Calculated properties

crystal & space group & case & functional & remark & top zone-centre optical mode [cm-1] \\
\hline
HfZr3Se6Te2 & #156 & biaxially strained by -0.75% in the (0001) plane & r²SCAN+D3(BJ) & without LO-TO splitting & 264 \\